DFT results

Crystal  Case  Method  Remark  Result
a Ga vacancy near the interface of SiO2 on GaN(1-100)  3.4 Å into the GaN from interface 2, at a site bonded to 4 N  HSE06 hybrid DFT  one site in one model; the defect moves or rebonds away from this site; not converged with the cell's size; this method missed its lab check  vertical level above valence band of GaN (charge +4 to +3) 0.81 eV; relaxation energy after the vertical transition (charge +4 to +3) 0.70 eV; mass-weighted displacement ΔQ between the charge states (+4/+3) 4.3 amu^½ Å
vacant O site near the boundary between HfO2 and GaN(0001)  amorphous HfO2 on GaN(000-1) (N face), interface no. 2, 1.5 Å from the interface into the HfO2, site with 3 Hf nearest neighbours  HSE06 hybrid DFT  one site in one model; one charge is only metastable; the glass itself may hold the carrier; this method missed its lab check  vertical level above valence band of GaN (charge -2 to -1) 3.39 eV; relaxation energy after the vertical transition (charge -2 to -1) 0.62 eV; mass-weighted displacement ΔQ between the charge states (-1/-2) 3.7 amu^½ Å